* bare TiN(100), surface Ti atom (bonded to 5 N, and to Si of the adsorbate; 0.1 Å below the adsorbate-free surface's top heavy atom) beside reacted SiCl4 (split into Cl3Si (on Ti) and Cl (on Ti)), coverage 0.86 per nm²: PBEsol ΔSCF on r²SCAN+rVV10 geometries (remark: its lab check passed, but had no case like this; its calibration, in a metal, may not carry over; other products may be lower) Ti 2p3/2 core-level binding energy (CLBE, Fermi-level reference, aligned to one measured peak) 454.73 eV